Computed values

## Pt transport along the (10-11)/[1-210] symmetric tilt grain boundary in hexagonal close-packed Ru
GGA-PBEsol results
remark: the same calculation in r2SCAN missed its lab check
relative stability of substitutional Pt (energy above the lowest-energy Pt state there): 0.00 eV
energy of the Pt_Ru–V_Ru pair relative to the most stable Pt state there: 1.86 eV